DFT results

Formula; System; Theory; Remark; log10 of the first-order rate constant in s⁻¹ for barrier crossing from the adsorbed state at 400 °C
α-cristobalite SiO₂(101) slab with 4.9 single Si–OH groups per square nanometer of surface; "reaction O-AlMe(OH)* + H2O → O-Al(OH)2* + CH4 (co-reactant's ligand exchange; following O-H* + AlMe3 → O-AlMe2* + CH4 and then O-AlMe2* + H2O → O-AlMe(OH)* + CH4; the grafted Al is bonded to one O and one OH of the surface), simulation cell of area 1.63 nm²"; transition-state theory on RPBE//r2SCAN+rVV10; r2SCAN+rVV10 missed its lab check on barriers; 3.5